1. RuAl [Pm-3m], free-standing 0.82 nm diameter [100] nanowire, 12 atoms per repeat, as Al6Ru6: r²SCAN (remark: not checked against measurements; magnetic here, unlike the bulk, perhaps spuriously) per-atom excess energy E_exc vs. bulk (0 K) 1.106 eV atom⁻¹, effective surface energy γ_eff at 0 K (excess energy per nominal area) 2.75 J/m2
2. RhAl (rhodium aluminide) [Pm3̄m, no. 221], freestanding 1.33-nm-diameter nanowire oriented along the [111] direction, 54 atoms per unit cell, composition Al₂₇Rh₂₇: PBEsol on rescaled r2SCAN geometries (remark: not checked against measurements) per-atom excess energy E_exc vs. bulk (0 K) 0.589 eV atom⁻¹, effective surface energy γ_eff at 0 K (excess energy per nominal area) 2.38 J/m2
3. PtSi (platinum silicide) [Pnma, no. 62], freestanding 0.62-nm-diameter nanowire oriented along the [001] direction, 12 atoms per unit cell, composition Pt₆Si₆: r²SCAN (remark: not checked against measurements; partly reconstructed from the ideal cut) per-atom excess energy E_exc vs. bulk (0 K) 1.017 eV atom⁻¹, effective surface energy γ_eff at 0 K (excess energy per nominal area) 1.68 J/m2
4. NiSi₂ (nickel disilicide) [Fm3̄m, no. 225], freestanding (100) thin film (t = 1.26 nm), 9-layer slab, Si-terminated on both sides: RPBE on rescaled r2SCAN geometries (remark: not checked against measurements) energy per atom relative to the bulk crystal at 0 K (excess atoms referenced to diamond-structure Si) 0.176 eV atom⁻¹, excess energy per unit nominal surface area at 0 K with diamond-structure silicon as the reference for surplus atoms 1.32 J/m2
5. Pt (platinum) [Fm3̄m, no. 225], freestanding (111) thin film (t = 1.13 nm), thickness of 5 atomic planes: r2SCAN on rescaled PBEsol geometries (remark: not checked against measurements) per-atom excess energy E_exc vs. bulk (0 K) 0.286 eV atom⁻¹, effective surface energy γ_eff at 0 K (excess energy per nominal area) 1.70 J/m2
6. W (tungsten) [Im3̄m, no. 229], freestanding 0.62-nm-diameter nanowire oriented along the [100] direction, 6 atoms per period: RPBE on rescaled r2SCAN geometries (remark: not checked against measurements) per-atom excess energy E_exc vs. bulk (0 K) 2.086 eV atom⁻¹, effective surface energy γ_eff at 0 K (excess energy per nominal area) 3.19 J/m2
7. Al₃Ti (titanium trialuminide) [I4/mmm, no. 139], freestanding (112) thin film (t = 0.46 nm), D022 structure, 2 atomic layers: r²SCAN (remark: not checked against measurements; magnetic here, unlike the bulk, perhaps spuriously) per-atom excess energy E_exc vs. bulk (0 K) 0.628 eV atom⁻¹, effective surface energy γ_eff at 0 K (excess energy per nominal area) 1.47 J/m2
8. TiN [Fm-3m], free-standing 0.75 nm thick (110) film, 5 atomic layers: r²SCAN (remark: not checked against measurements) per-atom excess energy E_exc vs. bulk (0 K) 0.475 eV atom⁻¹, effective surface energy γ_eff at 0 K (excess energy per nominal area) 3.00 J/m2
9. RuSi [Pm-3m], free-standing 0.62 nm thick (110) film, 3 atomic layers: r²SCAN (remark: not checked against measurements) per-atom excess energy E_exc vs. bulk (0 K) 0.446 eV atom⁻¹, effective surface energy γ_eff at 0 K (excess energy per nominal area) 1.78 J/m2
10. Ru (ruthenium) [P6₃/mmc, no. 194], freestanding 0.47-nm-diameter nanowire oriented along the [101̄0] direction, 6 atoms per period: PBEsol on rescaled r2SCAN geometries (remark: not checked against measurements) per-atom excess energy E_exc vs. bulk (0 K) 2.624 eV atom⁻¹, effective surface energy γ_eff at 0 K (excess energy per nominal area) 3.69 J/m2
11. Mo [Im-3m], free-standing 0.47 nm diameter [111] nanowire, 3 atoms per repeat: r²SCAN (remark: not checked against measurements; the relaxation wasn't fully converged; magnetic here, unlike the bulk, perhaps spuriously) per-atom excess energy E_exc vs. bulk (0 K) 2.707 eV atom⁻¹, effective surface energy γ_eff at 0 K (excess energy per nominal area) 3.24 J/m2
12. NiSi (nickel monosilicide) [Pnma, no. 62], freestanding 1.09-nm-diameter nanowire oriented along the [100] direction, 40 atoms per unit cell, composition Ni₂₀Si₂₀: r²SCAN (remark: not checked against measurements; partly reconstructed from the ideal cut) per-atom excess energy E_exc vs. bulk (0 K) 0.534 eV atom⁻¹, effective surface energy γ_eff at 0 K (excess energy per nominal area) 1.96 J/m2